Simulation summary

SbP5 (Cm), Te substituting for P (site 2 of 5), 1 in 30 by LDA (remark: doubtful: it includes the strain energy of another functional's geometry) => substitution energy 0.39 eV
Hf2TiTe6 (P-3m1), neutral Te vacancy (V_Te) (site 1 of 3), 36-atom supercell, referenced to the pure elements by r2SCAN+D3(BJ) => ΔE_f 3.57 eV
Sr3CaZn2 (P4/mmm) by PBEsol => elastic stiffness coefficient c33 36.18 GPa, elastic stiffness coefficient c44 16.70 GPa, VRH Poisson's ratio 0.222, longitudinal sound speed in the polycrystalline material 3.422 km s⁻¹, polycrystalline shear wave velocity 2.046 km s⁻¹, Debye temperature from elastic constants 208.7 K
VWIr2 (P4/mmm), neutral He interstitial (He_i), 32-atom simulation cell by vdW-DF3-opt1 => density of states within about 0.4 eV of the Fermi energy 0.757 states/eV per atom
Ni2GaGe2 (Pmmn) by HISS+SOC => density of states within about 0.2 eV of the Fermi energy 0.211 states/eV per atom
tetragonal BaTiO3 (P4mm), W-on-Ti substitution (W_Ti), sublattice concentration 1/8 by PBEsol => computed max. energy gap near E_F 1.701 eV, computed E_LUMO − E_HOMO 0.000 eV; vs measured: undoped BaTiO3 (tetragonal, P4mm): band gap 3.3 eV
lithium azide (LiN3), (010) surface plane, 8.2 Å slab by PBEsol+D3(BJ) (remark: doubtful: it includes the strain energy of another functional's geometry) => specific surface energy 0.45 J/m2
In4N2PSb (Amm2) by r2SCAN+SOC => density of states within about 0.4 eV of the Fermi energy 0.159 states/eV per atom
InGaTeS (Pm) by B3PW91 => computed energy band gap 1.39 eV
WFePd6 (P4/mmm), Ni substituting for Fe, 1 in 4 by HSEsol (remark: doubtful: the cells may be in different spin or electronic states, so their differences needn't come from the stated change) => density of states within about 0.4 eV of the Fermi energy 0.254 states/eV per atom, spin polarization P close to the Fermi level 2.73 %
Cd3ZnSe3Te (Pmm2), neutral Cd vacancy (V_Cd) (site 3 of 3), 32-atom simulation cell by r2SCAN => mean outward relaxation of the nearest neighbours around the defect -0.168 Å, largest displacement of a host atom 0.231 Å
Ba4Bi2O (P21/m), neutral Bi vacancy (8-fold site), 28-atom cell by PBEsol0 => total magnetization of the cell 1 μ_B
Hf5In (P4/mmm) by PET-OMat-S (machine-learned potential) => incompressibility 88 GPa
Fe4Pt5 (I4/mmm), (110) surface plane, 5.7 Å slab by r2SCAN => mean nearest-neighbour (NN) spacing 2.638 Å, z_max − z_min of the slab's atomic positions 3.909 Å, shortest nearest-neighbor distance 2.604 Å
Hf4O (Pm-3m) by PBEsol => density of states within about 0.4 eV of the Fermi energy 0.736 states/eV per atom
Ta3Ru (Pm-3n) by HSE06 => density of states within about 0.4 eV of the Fermi energy 0.471 states/eV per atom